Simulation summary

Within PBE, ScInGa2O6 in P-3m1 is found to have a lowest optical phonon at the zone centre (negative if imaginary) of 93.00 cm⁻¹. CsV2P2 in #139 was studied in MACE-MPA-0 (machine-learned potential), where its lowest optical phonon at the zone centre (negative if imaginary) equals 87.66 cm⁻¹. Within LDA, Cs2HgF4 in #139 (+3% (001) biaxial strain) is found to have a lowest optical phonon at the zone centre (negative if imaginary) of 29.06 cm⁻¹ and a mean electronic relative permittivity of 2.818. Within PET-OMat-S (machine-learned potential), KMnO2 in I-42d is found to have a lowest optical phonon at the zone centre (negative if imaginary) of 106.7 cm⁻¹. Within MACE-MPA-0 (machine-learned potential), MgCdZn2Te4 in #156 is found to have a lowest optical phonon at the zone centre (negative if imaginary) of 26.03 cm⁻¹. Within SevenNet-l3i5 (machine-learned potential), Y2PtZn in #123 (+1% biaxial strain in (001), no Poisson relaxation) is found to have a lowest optical phonon at the zone centre (negative if imaginary) of 64.27 cm⁻¹. Al2NP in #8 was studied in PET-OMAD-S (machine-learned potential), where its lowest optical phonon at the zone centre (negative if imaginary) equals 106.1 cm⁻¹. NaCl-type InTe (-1.2% (001) biaxial strain) was studied in PBEsol, where its lowest optical phonon at the zone centre (negative if imaginary) equals 75.88 cm⁻¹. Cd2SeTe in P3m1 (-1.5% biaxial strain in the (11-20) plane, other dimensions held) was studied in LDA, where its lowest optical phonon at the zone centre (negative if imaginary) equals 22.47 cm⁻¹. IrCo3Si4 in #146 (+2% strain applied along the [0001] axis) was studied in PBE, where its lowest optical phonon at the zone centre (negative if imaginary) equals 126.8 cm⁻¹. Cd2SSe in P3m1 (-1.5% uniaxial strain along [0001]) was studied in PBE, where its lowest optical phonon at the zone centre (negative if imaginary) equals 34.63 cm⁻¹. half-Heusler TiNiSi (-1.2% (110) biaxial strain) was studied in PBE, where its lowest optical phonon at the zone centre (negative if imaginary) equals 295.9 cm⁻¹. CdHgW2O8 in #3 was studied in PET-OMAD-S (machine-learned potential), where its lowest optical phonon at the zone centre (negative if imaginary) equals 60.57 cm⁻¹. NiAuIn in P3m1 was studied in SevenNet-0 (machine-learned potential), where its lowest optical phonon at the zone centre (negative if imaginary) equals 42.60 cm⁻¹. RuNiAl2 in #123 was studied in PBEsol, where its lowest optical phonon at the zone centre (negative if imaginary) equals 166.7 cm⁻¹. Within SevenNet-l3i5 (machine-learned potential), Cs3LaBr6 in #225 is found to have a lowest optical phonon at the zone centre (negative if imaginary) of -41.03 cm⁻¹.